At the r2SCAN+U level, Fe3VO6 in C2/c, no. 15 shows a mean atomic volume of 10.9 Å3/atom.